formula, system, functional, remark, result
bare Cu(111), "reaction imidazole → N2C3H3* + H* (by N-H scission), 0.88 nm² cell", RPBE//r2SCAN+rVV10, not checked against measurements, "E(adsorbed products) − E(separated reactants), with the surface annealed 1.17 eV"
clean TiSi2(001) with the C54 structure, "reaction Mo(NtBu)2(NMe2)2 → Mo(NtBu)2(NMe2)* + NMe2* (Mo(NtBu)2(NMe2)2 = bis(tert-butylimido)bis(dimethylamido)molybdenum), 1.57 nm² cell", RPBE//r2SCAN+rVV10, not checked against measurements; other bonds change too; the slab has a lower form, "E(adsorbed products) − E(separated reactants), with the surface annealed -1.43 eV"
reaction Ti(CH3)2Cp2* → Ti(CH3)2(Cp)* + (Cp)* on Al-terminated Al3Ti(110), -, r2SCAN+rVV10//rev-vdW-DF2, this method puts whole depositions too far uphill; may include the slab's own magnetism, "surface reaction energy ΔE, each adsorbate in its own cell -0.47 eV"
reaction Al(C2H5)2(Cp)* → Al(C2H5)2* + (Cp)* on Al-terminated RuAl(100), -, RPBE//rev-vdW-DF2, this method puts whole depositions too far uphill, "surface reaction energy ΔE, each adsorbate in its own cell -0.15 eV"
"model native oxide of Cu: Cu2O(100), bridging OH coverage 5.6 per nm²", "reaction Mo(NtBu)2(NMe2)2 → Mo(NtBu)2(NMe2)* + NMe2* (with further changes of bonds; Mo(NtBu)2(NMe2)2 = bis(tert-butylimido)bis(dimethylamido)molybdenum), 1.43 nm² cell", HSE06-D3(BJ)//r2SCAN+rVV10, not checked against measurements; other bonds change too, "E(adsorbed products) − E(separated reactants), with the surface annealed -1.89 eV"
the reaction Al(CH3O)Cl* → AlCl* + CH3O* on Al-terminated Al3Ta(110), -, RPBE//rev-vdW-DF2, this method puts whole depositions too far uphill, "surface reaction energy ΔE, each adsorbate in its own cell 0.73 eV"
"F-transfer step from adsorbed AlH3F to the Ru(0001) surface, AlH3F* → AlH3* + F*", -, r2SCAN+rVV10//rev-vdW-DF2, this method puts whole depositions too far uphill, "surface reaction energy ΔE, each adsorbate in its own cell 1.95 eV"
"Si(001)-(2×1):H surface with SB steps of the nonrebonded type, bare only at the reaction site", "reaction Cl* + H* → HCl(g) (recombinative desorption) at two neighbouring atoms of a step's edge (Ge-Cl and Ge-H), 4.73 nm² cell", HSE06-D3(BJ)//r2SCAN+rVV10 with a CCSD(T) cluster correction, "not checked against measurements; a state with two lone dangling bonds may have a lower, spin-polarized form", "reaction energy to the adsorbed products, before desorption 2.23 eV"
dissociation step *CCCC → *CCC + *C on the (111) facet of Rh, -, optB88-vdW//rev-vdW-DF2, not checked against measurements, "surface reaction energy ΔE, each adsorbate in its own cell -0.27 eV"
clean Mo(110), "reaction [O]* + Mo(NtBu)2(NMe2)2 → NMe2* + [O]Mo(NtBu)2(NMe2) (Mo(NtBu)2(NMe2)2 = bis(tert-butylimido)bis(dimethylamido)molybdenum) at a full inhibitor layer of acetic acid (bound by AcOH → C2H3O* + O* + ½ H2; 3.9 per nm²), 1.54 nm² cell", optB88-vdW//r2SCAN+rVV10, not checked against measurements, net reaction energy with reactants and products at infinite separation 2.58 eV
clean Si(001)-(2×1) under −3.0% biaxial strain, "reaction Ge2H6(g) → GeH3* + GeH3* (dissociative adsorption; the two halves go to facing atoms of two dimer rows) at whichever two nearby dimer atoms give the lowest path (bare Si and bare Si), 2.22 nm² cell", RPBE//r2SCAN+rVV10, "not checked against measurements; a state with two lone dangling bonds may have a lower, spin-polarized form", "reaction energy with the separated reactants as the zero of energy, to the product -0.97 eV"
OH-terminated amorphous TiO2 (4.1 OH nm⁻²), "reaction O-H* + MoO2Cl2 → O-MoO2Cl* + HCl at a full inhibitor layer of 3-hexyne (bound by hexyne + H* → C6H11*; 2.7 per nm²), less one molecule per cell,, 1.46 nm² cell", optB88-vdW//r2SCAN+rVV10, not checked against measurements; one patch of a glass that a learned potential made; the separated products may be too high, net reaction energy with reactants and products at infinite separation -0.41 eV